r2SCAN+rVV10 predicts that the reaction Ru(tmm)(CO)3 → Ru(tmm)(CO)2* + CO (Ru(tmm)(CO)3 = tricarbonyl(trimethylenemethane)ruthenium) at a full inhibitor layer of acetic acid (bound by AcOH + OH* → C2H3O2* + H2O; 3.4 per nm²), less one molecule per cell, on amorphous SiO2 film surface with an areal OH density of 4.1/nm² (slab cell with a surface area of 1.45 nm²) (remark: not checked against measurements; one patch of a glass that a learned potential made; the slab has a lower form) has an apparent barrier (transition state vs. separated reactants) of 1.25 eV, an activation barrier from the adsorbed state of 1.90 eV, a ΔETS, inhibited minus uninhibited surface, each at its best site of 0.22 eV, a ΔE_rxn (separated reactants → adsorbed products) of 1.03 eV and a reaction energy from the separated reactants to the separated products of 1.31 eV.

r2SCAN+rVV10 predicts that the reaction [C5H7O2]* + Hf(NO3)4 → NO3* + [C5H7O2]Hf(NO3)3 at a full inhibitor layer of acetylacetone (enol) (bound by Hacac + NH2* → C5H7O2* + NH3; 3.4 per nm²), less one molecule per cell, on non-crystalline Si3N4 with 4.3 surface NH2 and 4.3 surface NH per square nanometer (slab cell with a surface area of 1.16 nm²) (remark: not checked against measurements; from a constrained structure, not a true saddle; its edge-sharing tetrahedra may be unusually reactive; one patch of a glass that a learned potential made; the slab has a lower form) has an apparent barrier (transition state vs. separated reactants) of 0.97 eV and an activation barrier from the adsorbed state of 2.70 eV.